Simulation summary

AgCd2GaSe4 (I-4, No. 82) / PET-OMat-S (machine-learned potential) / compression modulus: 47 GPa
Ga6P3SbAs2 (Cm, No. 8) / PBEsol / compression modulus: 72 GPa
LuInGa (P-6m2, No. 187) / PET-MAD-S 1.6 (machine-learned potential) / compression modulus: 65 GPa
K2MgZn2Se4 (C2/m, No. 12) / PBEsol / compression modulus: 31 GPa